HSE06 gives RbCeRhS₃ (space group P2₁/m) a magnitude of the largest Ce magnetic moment within atomic spheres of 0.72 μ_B, a magnitude of the largest Rh magnetic moment within atomic spheres of 0.55 μ_B and a magnitude of the largest S magnetic moment within atomic spheres of 0.11 μ_B.
HSE06 predicts that C₆H₁₀CuN₂O₆S (space group P-1) has a theoretical smallest valence-to-conduction band separation at the same k-point of 3.65 eV.
r2SCAN gives BaCa2LaCo (space group P4/mmm) a d ln M/d ln V of 1.60 and a bulk modulus (K) of 21.9 GPa.
r2SCAN gives La3Ni3Sb4 (space group I-43d) a D_calc of 7.69 g/cm^3.
r2SCAN+rVV10 predicts that KNaPaTe₃ (space group P2₁/m) has a size of the spin moment per protactinium atom with spin-orbit interaction included of 0.94 μ_B.
r2SCAN gives CrFe₄Ir (space group F-43m) an elastic modulus c11 of 271 GPa, an elastic modulus c12 of 130 GPa and an elastic modulus c44 of 123 GPa.
r2SCAN gives CrNi₅As (space group P4/mmm) a Cr 3d orbital occupancy per atom of 5.1, an occupied Cr 3d band centre relative to EF of -2.32 eV, a Ni 3d orbital occupancy per atom of 8.9, an occupied Ni 3d band centre relative to EF of -2.18 eV, an As 4s orbital occupancy per atom of 1.6 and an occupied As 4s band centre relative to EF of -12.73 eV.
r2SCAN gives Mg5Pt2 (space group Ibam) a 5d-projected local density of states at the Fermi level per eV per platinum atom of 0.16.